AlN, pair made of a hafnium substitutional on aluminum and a hafnium substitutional on aluminum (HfAl–HfAl), charge 0, spin 1, about Cs symmetry, nucleus: Al with 4 N at 1.85 to 1.90 Å, 3.03 Å from the atom with the most spin
functional: HSE06
remark: the ground state is unsure; the isotropic part lacks core polarization
smallest-magnitude principal value of the ²⁷Al hyperfine tensor: 6.31 MHz
intermediate-magnitude principal value of the ²⁷Al hyperfine tensor: 7.52 MHz
aluminum-27 A-tensor principal value with the largest magnitude: 8.20 MHz

oxygen interstitial (O_i) in the vicinity of the monolayer MoS2/a-HfO2 interface, 0.1 Å into the monolayer MoS2 from interface 2, bonded to 3 Hf at charge +2, bonded to 3 Hf at charge -2
functional: HSE06+D3(BJ)
remark: one site in one model; includes a wider rearrangement of the stack; the defect moves or rebonds away from this site; this method missed its lab check; includes rebonding
configuration-coordinate difference ΔQ between the +2 and 0 charge states: 9.6 amu^½ Å

Pd2Si [P-62m, hexagonal], scandium substitutional on palladium (ScPd), most stable of the symmetry-inequivalent sites
functional: PBEsol on r2SCAN geometries
remark: not checked against measurements
defect formation energy of dissolved Sc, chemical potentials fixed by bulk Sc and bulk Pd: -0.77 eV

interstitial H near the interface of amorphous SiO2 on β-Ga2O3(-201), 1.6 Å into the amorphous SiO2 from interface 2, bonded to 1 O at charge +1, bonded to 1 Ga at charge -1
functional: r2SCAN
remark: one site in one model; not converged with the cell's size; its depth differs with its charge; the same calculation in HSE06 missed its lab check
defect transition energy (+1/-1) measured upward from the top of the β-Ga2O3 valence band: 2.91 eV

hydroxylated α-Al2O3(0001) (15.3 bridging OH/nm²), Mg atom (bonded to 2 C, and to 3 O of the surface) of intact adsorbed Mg(EtCp)2, coverage 0.73 × 10¹⁴ cm⁻²
functional: PBEsol ΔSCF on r2SCAN+rVV10 geometries
remark: not checked against measurements; partly dissociated, with a bond stretched by over 18%
core-level Mg 2p3/2 binding-energy shift (relative to Mg bonded to 10 C in gaseous Mg(EtCp)2): -2.58 eV

monoclinic ZrO2 [P2_1/c, monoclinic], pair made of a nitrogen substitutional on oxygen and a titanium substitutional on zirconium (NO–TiZr), charge +2, at a 3-fold site of O, C1 symmetry, local vibrational mode: the only one, mainly a stretch of O-N
functional: r2SCAN
remark: its lab check passed, but had no case like this
harmonic frequency: 1011 cm^-1
harmonic LVM frequency (defect nitrogen as ¹⁵N instead of ¹⁴N): 992 cm^-1
harmonic vibrational frequency with ¹⁸O substituted for ¹⁶O at an O site 1.37 Å from the defect N atom: 985 cm^-1

OH/NH-terminated β-Si3N4(0001) (6.0 OH/nm², 6.0 NH/nm²), etch step (*N)2(*NH)SiF + HF(g) → (*N)(*NH)SiF2 + *NH (HF breaking the Si-N back bond (to *N), with a neighbouring group of the surface as the proton's relay), supercell cross-section 1.50 nm²
functional: rev-vdW-DF2//r2SCAN+rVV10
remark: not checked against measurements; the surface is metastable, as it has a lower form
adsorption energy E_ads before reaction (negative = exothermic): -0.58 eV
energy of the product state with respect to the non-interacting reactants: 0.33 eV
ΔE_rxn (separated reactants → product, best site found): -0.14 eV

the reaction Al(iPr-amd)Cl2* → AlCl2* + iPr-amd* on Al-terminated Ni2Al3(10-11), iPr-amd: N,N'-diisopropylacetamidinate
functional: harmonic transition-state theory on RPBE//rev-vdW-DF2
log10 of the reverse rate constant in s⁻¹ at 300 °C, per site at unit coverages: -2.9
log10 of the reactive sticking coefficient at 300 °C: -16.2

Si2CN4 [Aea2, orthorhombic], chromium substitutional on carbon (CrC)
functional: HSE06
remark: this method missed its lab check on levels
E_ZPL (hole capture, initial charge -1): 3.58 eV
Franck–Condon relaxation energy on hole trapping by the -1 charge state: 1.09 eV
avg. phonon energy (h⁺ capture at q = -1): 80 meV
Huang–Rhys factor (lower bound) for hole capture in the -1 charge state: 13.7
classical barrier height Eb for nonradiative h⁺ capture at q = -1: 1.42 eV
peak photon energy emitted if hole capture by the -1 charge state is radiative: 2.49 eV

tetragonal SrTiO3 [I4/mcm, tetragonal], nickel substitutional on titanium (NiTi), charge -1, spin 1/2, about C1 symmetry, nucleus: Ti with 6 O at 1.84 to 2.04 Å, 3.88 Å from the atom with the most spin, mean of 2 alike
functional: r2SCAN on HSE06 geometries
remark: some of the distortion may be the host's own
net spin within the atom's Voronoi cell: 0.018 electrons

monoclinic HfO2 [P21/c], Sn on Hf's site next to Y on Hf's site, in its lowest form at each charge
functional: HSE06
remark: not checked against measurements
change in defect formation energy at -1.5% volumetric strain under hydrostatic deformation, charge state -1, Fermi level at the VBM: 158 meV
change in defect formation energy at +1.5% volumetric strain under hydrostatic deformation, charge state -1, Fermi level at the VBM: -152 meV
E_form(ε_biax = -2%) − E_form(ε_biax = 0), (001) plane, q = -1, EF = EV: 250 meV
E_form(ε_biax = +2%) − E_form(ε_biax = 0), (001) plane, q = -1, EF = EV: -225 meV
change in defect formation energy at -1% strain under uniaxial stress along [100], charge state -1, Fermi level at the VBM: 83 meV
change in defect formation energy at +1% strain under uniaxial stress along [100], charge state -1, Fermi level at the VBM: -85 meV

the aqueous cleavage of the Si-Ge bond of Si(OH)3-GeH3 (a cluster model of SiGe) by HF2⁻ with NH4⁺, 3 further explicit waters, etchant at 1 mol/L, its parts already together, associative path
functional: B3LYP-D4/C-PCM
remark: this method missed its lab check; ωB97M-V's barriers for Ge and SiGe are far above those from measured etch rates
Gibbs free energy at 25 °C of the upper point relative to the lower point (points taken from the ωB97M-V barrier): 48.6 kJ mol⁻¹

amorphous Ga-Zn oxide (Ga:Zn = 1:2), O atom (bonded to 4 Zn; 3.16 Å from the defect) at an O vacancy holding two H (charge +2; as one H on metal and a hydroxyl; the missing O was bonded to 4 Zn; nearest metals Zn at 1.8 Å, Zn at 1.9 Å, Zn at 2.1 Å, Zn at 2.4 Å and Zn at 3.4 Å)
functional: r2SCAN
remark: such values missed their lab check; a learned potential made the glass; the sign means little, as η is near 1
¹⁷O quadrupole coupling constant (C_Q): 2.21 MHz
asymmetry parameter of the nuclear quadrupole interaction: 0.94

5.9 HF nm⁻² on initially bare Si(111) with the (2×2) adatom–rest-atom reconstruction, 1.53 nm^2 surface supercell
functional: HSE06//r2SCAN+rVV10
remark: a rebuilt layer, which a real surface needn't reach; r2SCAN+rVV10 missed its lab check on level shifts
change in the vacuum level from the unmodified surface, with potentials aligned deep in the slab: 0.72 eV

unfunctionalized (10-10) face of ZnO in the wurtzite structure, surface Zn atom (bonded to 3 O, and to F of the adsorbate; 0.1 Å above the adsorbate-free surface's top heavy atom; Zn-O 1.93 to 2.06 Å, Zn-adsorbate F 1.86 Å; one of 2 alike) beside reacted NF3 (split into FN (on O) and 2 × F (on Zn)), coverage 0.75 × 10¹⁴ cm⁻²
functional: r2SCAN on r2SCAN+rVV10 geometries
remark: other products may be lower
ground-state partial charge on Zn from Bader analysis: 1.34 e
Bader charge on Zn in the core-hole state, including the charge of the hole: 1.93 e

AcBbA BcCaB to AcBbA CaAbC sliding transition in a bilayer of α-In2Se3-type In2S3 with the fourfold sides facing, P⊥ = 2 GPa, sites bottom → top, anions uppercase
functional: LDA
remark: not checked against measurements; a layer's own planes slip at some shifts, so it may keep its form only by symmetry
cell parameter a (kept at the isolated-layer value): 3.824 Å
change in electrostatic potential difference across the slab (vacuum above minus vacuum below): -24.0 mV
switchable vertical polarization in 2D (half the absolute difference in areal dipole density between the two states): 0.106 pC/m

gaseous MnCp(CO)2(PH3), name: dicarbonyl(cyclopentadienyl)(phosphine)manganese
functional: ωB97X-D3(BJ)
shortest centre–ligand Mn–C bond distance: 1.784 Å
max. central atom-ligand distance d(Mn-C): 2.138 Å
R_Mn–P: 2.175 Å
C–Mn–C valence angle: 93 deg
C–Mn–Cp bond angle: 124 deg
angle between the Mn–C and Mn–P bonds: 92 deg

ZrN [Fm-3m, cubic], V_Zr–P complex, P coordination: 1 N, incl. E_f(V_Zr) vs. elemental Zr, P source: P2 gas
functional: PBEsol on rescaled r2SCAN geometries
remark: not checked against measurements
dissolution energy neglecting zero-point vibrations: 5.01 eV
solution energy including r2SCAN zero-point energy: 5.04 eV

a-InGaZnO (In:Ga:Zn = 4:2:3), O atom (neighbours Ga at 1.85 Å (which has 4 O), Ga at 1.86 Å (4 O), In at 2.19 Å (6 O)), defect-free quenched configuration #5, spectral broadening 1 eV, measured ZnO peak used as the energy calibration standard
functional: r2SCAN with a full core hole
remark: not checked against measurements; a learned potential made the glass
O K-edge absorption cross section at the 1st of 3 peaks: 0.95 Mb
cross section at the 2nd of 3 maxima in the O K-edge NEXAFS: 1.13 Mb
σ_abs at the 3rd of 3 O K-edge peaks: 0.95 Mb

the (11-20) surface of α (corundum, R-3c) Ga2O3, with water at a chemical potential of -1.5 eV from a free molecule's energy at 0 K, lowest termination found
functional: r2SCAN+rVV10
remark: not checked against measurements
H2O coverage: 5.2 H2O per nm²

reaction Pt(CH3)2(CO)2* → Pt(CH3)(CO)2* + CH3* on Si-terminated PtSi(011) (axes b < a < c) precovered with 17.7 Pt per nm², cell cross-section 1.58 nm^2
functional: optB88-vdW//rev-vdW-DF2
remark: the same calculation in rev-vdW-DF2 missed its lab check on clean surfaces' barriers; the clean surface's value is doubtful
ΔEa,app (covered − clean), with gas-phase reference states: -0.90 eV

breakdown of CH3CH already adsorbed on Si/Ti-terminated Ti5Si3(0001) into CH3* and CH*
functional: harmonic transition-state theory on RPBE//rev-vdW-DF2
remark: the program warned about an electronic state
lg(k_fwd/s⁻¹) at 200 °C: 2.5
lg(k_fwd/s⁻¹) at 300 °C: 4.6
lg(k_fwd/s⁻¹) at 400 °C: 6.1
log10 of the reverse rate constant in s⁻¹ at 300 °C, per site at unit coverages: -2.5

adsorbed N atom on Ir(111) in the presence of preadsorbed ethylcyclopentadienyl (1.9 nm⁻²), cell cross-section 1.61 nm^2
functional: rev-vdW-DF2
remark: this method missed its lab check on clean surfaces
E_form using NH3 gas and H2 gas as references: 0.61 eV

amorphous InGaZnO4, Ga atom (bonded to 4 O; 3.51 Å from the defect) at an O vacancy with one H 4.2 Å away (charge -1; as H on metal; the missing O was bonded to 2 In, 1 Ga and 1 Zn; the metals nearest to the vacant site are In at 1.6 Å, In at 2.0 Å, Zn at 2.2 Å, Ga at 3.3 Å and Ga at 3.4 Å)
functional: LAK on r2SCAN geometries
remark: such values missed their lab check; a learned potential made the glass; metals trap two of the electrons, and in HSE06 such forms are almost never as stable as charge +1
⁷¹Ga quadrupolar coupling constant C_Q: -10.9 MHz